Computed values

a-InGaZnO (In:Ga:Zn = 2:3:1), O atom (bonded to 3 Ga; 3.63 Å from the defect) at an O vacancy holding one H (charge +1; as H on metal; the missing O was bonded to 1 In, 2 Ga and 1 Zn; nearest metals Ga at 2.0 Å, Ga at 2.2 Å, Zn at 2.2 Å, In at 2.6 Å and Ga at 2.9 Å); r2SCAN (remark: not checked against measurements; a learned potential made the glass; includes a lasting rearrangement of the glass; without the cell's charged background, about 0.2 eV higher per unit of positive charge; with the core hole its sign may differ); initial-state O 1s binding energy relative to the average for oxygen in the defect-free film: 1.11 eV; O 1s binding energy shift in the initial-state approximation, relative to the same atom without the defect: 0.90 eV
a-InGaZnO (In:Ga:Zn = 1:2:1), Ga atom (bonded to 4 O; 2.35 Å from the defect) at an O vacancy holding two H (charge +2; as one H on metal and a hydroxyl; the missing O was bonded to 1 Ga and 3 Zn; nearest metals Zn at 1.8 Å, Zn at 1.9 Å, Zn at 2.1 Å, Ga at 2.4 Å and In at 3.4 Å); r2SCAN (remark: not checked against measurements; a learned potential made the glass; without the cell's charged background, about 0.2 eV higher per unit of positive charge; with the core hole its sign may differ); initial-state Ga 1s binding energy relative to the average for gallium in the defect-free film: 0.08 eV; Ga 1s binding energy shift in the initial-state approximation, relative to the same atom without the defect: 0.36 eV